ωB97M-V//PBE0-D3(BJ) in PySCF run on gas-phase reaction TiI(OMe)3 → TiI(OMe)2 + OMe (remark: not checked against measurements; unsure, as CCSD(T) disagrees) finished: ΔH_diss(298 K) of the bond = 363.5 kJ/mol
r2SCAN-D4//PBE0-D3(BJ) run on gas-phase reaction BF3(OMe2) → BF3 + Me2O (remark: this method missed its lab check) finished: ΔH_diss(298 K) of the bond = 60.5 kJ/mol